mercury(II) cyanamide (space group No. 166) by MS-PBEl (remark: doubtful) → hole eff. mass (directional harmonic avg.) 0.677 m0